First-principles data

We ran r²SCAN on La3Cu3Sb4 (I-43d) and found that its largest longitudinal component of the piezoelectric stress tensor in any direction is 0.48 C/m2, its longitudinal d_max is 4.9 pC/N, its largest piezoelectric shear constant d is 8.6 pC/N, its magnitude of d_h is 0.0 pC/N, its effective g_33 along the optimum direction is 20.0 mV m/N and its maximum piezoelectric coupling k² for the thickness mode is 0.7 %.